Simulation summary

crystal & symmetry & functional & birefringence & refractive index \\
\hline
CsGe2I5 & C2/m & r2SCAN, of the electrons alone, at long wavelengths & 0.748 & 2.789 \\